Computed values

Formula & System & Theory & Remark & Result \\
\hline
a-In–Ga–Zn–O with cation ratio In:Ga:Zn = 1:3:6 & O vacancy (charge +1; the missing O was bonded to 2 Ga and 1 Zn; nearest metals Ga at 1.1 Å, Ga at 2.1 Å, Zn at 2.4 Å, Zn at 3.1 Å and Zn at 3.6 Å) & DFT (r2SCAN) & not checked against measurements; a learned potential made the glass; this form is never the stable one in HSE06 & root-mean-square width of the entire electron spin resonance spectrum arising from indium, gallium and hydrogen hyperfine interactions 46.2 mT; standard deviation σ of the entire In, Ga and H hyperfine pattern in ESR after removing the nucleus with the largest contribution 28.1 mT; spin participation ratio (as a fraction of a cell of about 150 atoms) 0.054 \\
amorphous InGaZnO4 of low density (4.75 g/cm³) & O vacancy (charge +1; the missing O was bonded to 3 In; nearest metals In at 2.1 Å, In at 2.3 Å, In at 2.5 Å, Ga at 3.2 Å and Zn at 3.6 Å) & LAK on r2SCAN geometries & not checked against measurements; a learned potential made the glass; it may ionize in a larger cell; this form is never the stable one in HSE06 & root-mean-square width of the entire electron spin resonance spectrum arising from indium, gallium and hydrogen hyperfine interactions 178.5 mT; standard deviation σ of the entire In, Ga and H hyperfine pattern in ESR after removing the nucleus with the largest contribution 105.9 mT; spin participation ratio (as a fraction of a cell of about 170 atoms) 0.209 \\
amorphous Ga-Zn-O with Ga:Zn = 1:1 & O vacancy holding one H (charge 0; as H on metal; the missing O was bonded to 1 Ga and 2 Zn; nearest metals Zn at 1.5 Å, Zn at 2.1 Å, Ga at 2.7 Å, Ga at 3.0 Å and Ga at 3.4 Å) & LAK on r2SCAN geometries & not checked against measurements; a learned potential made the glass; this form is never the stable one in HSE06 & root-mean-square width of the entire electron spin resonance spectrum arising from indium, gallium and hydrogen hyperfine interactions 69.4 mT; standard deviation σ of the entire In, Ga and H hyperfine pattern in ESR after removing the nucleus with the largest contribution 3.0 mT; spin participation ratio (as a fraction of a cell of about 160 atoms) 0.041 \\
a-In–Ga–Zn–O with cation ratio In:Ga:Zn = 3:2:1 & O vacancy holding one H (charge 0; as H on metal; the missing O was bonded to 3 In; nearest metals In at 2.0 Å, In at 2.3 Å, In at 2.5 Å, In at 3.0 Å and In at 3.5 Å) & DFT (r2SCAN) & not checked against measurements; a learned potential made the glass; it may ionize in a larger cell; this form is never the stable one in HSE06 & root-mean-square width of the entire electron spin resonance spectrum arising from indium, gallium and hydrogen hyperfine interactions 311.7 mT; standard deviation σ of the entire In, Ga and H hyperfine pattern in ESR after removing the nucleus with the largest contribution 170.9 mT; spin participation ratio (as a fraction of a cell of about 170 atoms) 0.060 \\